- C4H10CaN2O5 [P-1]: r2SCAN+rVV10 (remark: has imaginary modes) most imaginary phonon frequency -36 cm-1, highest phonon frequency 3559 cm-1, highest longitudinal phonon frequency at gamma 3559 cm-1
- InGa7Sb8 [F-43m], electrons: HSE06 with spin–orbit coupling Seebeck coefficient at 600 K (doping 1e+18 per cm³) -219 μV/K, Seebeck coefficient at 600 K (doping 1e+19 per cm³) -148 μV/K, Seebeck coefficient at 600 K (doping 1e+20 per cm³) -129 μV/K
- Mg6CoMnO8 [P4/mmm]: r2SCAN+U and HSE06 strongest infrared line 365 cm-1, strongest infrared line's intensity 5303 km/mol, total infrared intensity 9806 km/mol, highest polar longitudinal frequency 678 cm-1
- BaNd2ZnO5 [I4/mcm]: r2SCAN rms displacement along one axis at 0 K (Ba) 0.037 Å, rms displacement along one axis at 0 K (Nd) 0.031 Å, rms displacement along one axis at 0 K (Zn) 0.039 Å, rms displacement along one axis at 0 K (O) 0.062 Å
- SrCa4Te5 [I4/mmm]: r2SCAN with spin–orbit coupling undoped conductivity over relaxation time (900 K) 0.00024 ×10¹⁸ per Ω m s
- Cd2TeS [P-4m2], positive charge carriers (holes): HSE06 with spin–orbit coupling Seebeck coefficient at 900 K (doping 1e+18 per cm³) 638 μV/K, Seebeck coefficient at 900 K (doping 1e+19 per cm³) 444 μV/K, Seebeck coefficient at 900 K (doping 1e+20 per cm³) 270 μV/K, Seebeck coefficient at 900 K (doping 1e+21 per cm³) 146 μV/K
- yttrium oxytungstate (Y2WO6) [P2_12_12_1], absolute temperature 300 K: r2SCAN frequency below which heat is carried (50%) 49 cm-1, frequency below which heat is carried (90%) 109 cm-1
- HgZnTe2 [R3m]: r2SCAN+rVV10 vibrational free energy (50 K) 17 meV/atom, vibrational free energy (100 K) 8 meV/atom, vibrational free energy (200 K) -25 meV/atom, vibrational free energy (298 K) -70 meV/atom, vibrational free energy (600 K) -250 meV/atom, vibrational free energy (1000 K) -549 meV/atom
- InAl2CrS6 [C2/c], absolute temperature 600 K: r2SCAN lattice thermal conductivity 2.1 W/(m K), isotopically pure lattice thermal conductivity 2.1 W/(m K), lattice thermal conductivity in 100 nm grains 1.5 W/(m K), lattice thermal diffusivity 1.1 mm²/s, isochoric heat capacity 1.98 MJ/(m³ K), heat capacity weighted anharmonic linewidth percent of frequency 3.9
- CaPt5 [P6/mmm]: r2SCAN plasma energy (a) 4.7 eV, plasma energy (c) 5.8 eV
- Rb3IO5 [Cmcm], holes: r2SCAN with spin–orbit coupling (remark: The holes are so heavy that they may hop rather than move in bands, which the calculation assumes) Seebeck coefficient at 300 K (doping 1e+18 per cm³) 759 μV/K, Seebeck coefficient at 300 K (doping 1e+19 per cm³) 561 μV/K, Seebeck coefficient at 300 K (doping 1e+20 per cm³) 363 μV/K, Seebeck coefficient at 300 K (doping 1e+21 per cm³) 172 μV/K
- AgAlSiO4 [I-4]: r2SCAN (remark: without LO-TO splitting) highest zone-center phonon frequency 978 cm⁻¹
- BaPd2As2 [P4/mmm]: r2SCAN resistivity rise at 300 K 0.35 % per K, resistivity at 77 K 5.6 μΩ cm, resistivity of 8nm wire along best of three axes at 300 K 37 μΩ cm, current weighted mean free path at 300 K 8.9 nm, Drude lifetime at 300 K 9.9 fs, electronic thermal conductivity by Wiedemann Franz at 300 K 27 W/(m K)
- MgZn7Se8 [F-43m]: r2SCAN vibrational free energy (50 K) 29 meV/atom, vibrational free energy (100 K) 24 meV/atom, vibrational free energy (200 K) 3 meV/atom, vibrational free energy (298 K) -29 meV/atom, vibrational free energy (600 K) -169 meV/atom, vibrational free energy (1000 K) -416 meV/atom
- BaYAgTe3 [Cmcm], at 300 K: r2SCAN+rVV10 lattice thermal conductivity within one 100 nm grain (a) 1.5 W/(m K), lattice thermal conductivity within one 100 nm grain (b) 0.62 W/(m K), lattice thermal conductivity within one 100 nm grain (c) 1.1 W/(m K)
- AgGa5Te8 [C2]: r2SCAN with spin–orbit coupling (remark: The undoped crystal's own electrons and holes change the coefficient by 10 μV/K or more up to 10¹⁸ per cm³ at 300 K, up to 10¹⁹ at 600 K and up to 10²⁰ at 900 K, and the second set's often at heavier doping and lower temperature too. Those values, of which some even have their sign reversed, hang on the gap, and on giving electrons and holes the same relaxation time. r2SCAN usually makes a gap too narrow. HSE06 gives these bands a gap of 0.56 eV) undoped carriers of each sign (300 K) 6.9e+16 per cm³, undoped carriers of each sign (600 K) 2e+18 per cm³, undoped carriers of each sign (900 K) 9.4e+18 per cm³